- monoclinic Ca3Cu8O11 (P2/m, #10): r²SCAN+U+rVV10 magnetic moment 0.00 μB/atom
- Ir4B (P63/mmc): r2SCAN meta-GGA magnetic moment 0.00 μB/atom
- rhombohedral Cu2Au4O3 (R-3m, #166): r2SCAN meta-GGA magnetic moment 0.00 μB/atom
- CaIr2O5 (Cmcm): r2SCAN meta-GGA magnetic moment 0.00 μB/atom
- Nb3In6Si (P2/m): r2SCAN meta-GGA magnetic moment 0.00 μB/atom
- orthorhombic Ti4MoNi3 (Cmmm, #65): r2SCAN meta-GGA (remark: the magnetic order is undecided) magnetic moment 0.00 μB/atom
- rhombohedral Ni5S8 (R-3m, #166): r²SCAN+rVV10 magnetic moment 0.00 μB/atom
- trigonal Mn2Zn3Sb4 (P3m1, #156): r²SCAN+rVV10 magnetic moment 0.90 μB/atom
- orthorhombic PtWO4 (Cmmm, #65): HSE06 hybrid DFT magnetic moment 0.00 μB/atom
- rhombohedral NaSr6Ni3O12 (R32, #155): r2SCAN meta-GGA (remark: the magnetic order is undecided) magnetic moment 0.14 μB/atom
- MnFeSc2O6 (R3m): r²SCAN+U magnetic moment 0.00 μB/atom
- tetragonal Mn2Os2O7 (I4122, #98): r2SCAN meta-GGA magnetic moment 0.00 μB/atom
- monoclinic LiAg2F6 (Pc, #7): r2SCAN meta-GGA (remark: the magnetic order is undecided) magnetic moment 0.00 μB/atom
- orthorhombic ZnTa2O5 (Pmmm, #47): r2SCAN meta-GGA magnetic moment 0.00 μB/atom
- Sr3YFeN4 (P21/m): r2SCAN meta-GGA (remark: the magnetic order is undecided) magnetic moment 0.00 μB/atom
- cubic TiV2In (Fm-3m, #225): r2SCAN meta-GGA magnetic moment 0.20 μB/atom